First-principles data

orthorhombic Co8Nb5Ti3Li3Si8 [Amm2], (100) surface plane, non-spin-polarized by DFT (r2SCAN) => surface energy γ 2.54 J/m²
Ti6Sn2O [P-3m1], (20-21) surface by DFT (r2SCAN) => surface energy γ 1.51 J/m²
orthorhombic Sn2RhMg [Pnma], (101) surface plane by DFT (r2SCAN) => surface energy γ 0.62 J/m²
monoclinic GaFe3Mn [P21/m], (112) surface plane by DFT (r2SCAN) => surface energy γ 1.96 J/m²
orthorhombic VTa3P4 [Pmm2], (102) surface plane by DFT (r2SCAN) => surface energy γ 2.40 J/m²
tetragonal BeHgTe2 [I-42d], (100) surface plane by r2SCAN+rVV10 => surface energy γ 0.51 J/m²
Hf15OsO32 [P1], (111) surface by DFT (r2SCAN) => surface energy γ 1.47 J/m²
monoclinic Mg5TeSe3S [Cm], (31-2) surface plane by r2SCAN+rVV10 => surface energy γ 0.49 J/m²
rhombohedral Tl6SiCS7 [R3], (3-2-12) surface plane by r2SCAN+rVV10 (remark: perhaps lowered by a distortion) => surface energy γ 0.28 J/m²
orthorhombic WTiN3 [Cmcm], (023) surface plane by DFT (r2SCAN) => surface energy γ 1.13 J/m²
trigonal Ta6CN2 [P312], (10-10) surface plane by DFT-PBEsol => surface energy γ 3.23 J/m²
triclinic MoIn31Se40S8 [P1], (001) surface plane by r2SCAN+rVV10 => surface energy γ 0.40 J/m²
cubic ZnMn3C [Pm-3m], (310) surface plane by DFT (r2SCAN) => surface energy γ 1.95 J/m²
monoclinic Al3YN4 [Cm], (31-3) surface plane by r2SCAN+rVV10 => surface energy γ 1.51 J/m²
NbPt7B [P4/mcc], (100) surface by r2SCAN+rVV10 (remark: perhaps lowered by a distortion) => surface energy γ 2.02 J/m²
orthorhombic ordered Sn0.75Ge0.25O2 [Cmmm], (100) surface plane by DFT (r2SCAN) => surface energy γ 1.25 J/m²
monoclinic Cs2NH2 [C2], (10-1) surface plane by r2SCAN+rVV10 (remark: perhaps lowered by a distortion) => surface energy γ 0.09 J/m²
hexagonal Hf3GaN2 [P63/mmc], (10-11) surface plane by DFT (r2SCAN) => surface energy γ 1.92 J/m²
triclinic Ti3Hf3C2N3 [P1], (-112) surface plane by DFT (r2SCAN) => surface energy γ 1.84 J/m²
monoclinic VSbO5 [P21/c], (100) surface plane by r2SCAN+U+rVV10 => surface energy γ 0.50 J/m²
tetragonal Pt2Rh [I4/mmm], (001) surface plane by r2SCAN+rVV10 => surface energy γ 2.35 J/m²
rhombohedral PdCs6I4 [R-3c], (10-10) surface plane by r2SCAN+rVV10 => surface energy γ 0.19 J/m²
Ir2HfIn [Fm-3m], (331) surface by DFT-PBEsol => surface energy γ 1.70 J/m²
wurtzite-derived Zn2SbN3 [Cmc21], (010) surface plane by DFT (r2SCAN) => surface energy γ 1.34 J/m²
triclinic Pb2BF7 [P-1], (12-1) surface plane by r2SCAN+rVV10 => surface energy γ 0.33 J/m²
monoclinic Au2PdNi3 [C2/m], (001) surface plane by DFT (r2SCAN) => surface energy γ 0.94 J/m²
tetragonal Li2KSbTe4 [I-42m], (114) surface plane by r2SCAN+rVV10 => surface energy γ 0.36 J/m²
orthorhombic Cs3SbS4 [Pnma], (021) surface plane by r2SCAN+rVV10 => surface energy γ 0.30 J/m²
tetragonal ordered Hf0.5Ti0.5O2 [I41/amd], (100) surface plane by DFT (r2SCAN) => surface energy γ 0.86 J/m²
monoclinic W3KSi6 [C2/m], (001) surface plane by r2SCAN+rVV10 => surface energy γ 0.16 J/m²
rhombohedral Al2BeC2 [R3m], (01-12) surface plane by DFT (r2SCAN) (remark: may be polar) => surface energy γ 1.83 J/m²
Zn8Be8Ge15RuN32 [P-4], (121) surface by DFT (r2SCAN) (remark: may be polar) => surface energy γ 2.39 J/m²